Formula  Theory  Remark  Thermochemical threshold energy at 0 K [eV]
gas-phase dissociative ionization e⁻ + ZnEtF → ZnF⁺ + C2H5 + 2 e⁻  ωB97M-V//ωB97X-D3(BJ)  not checked against measurements  12.39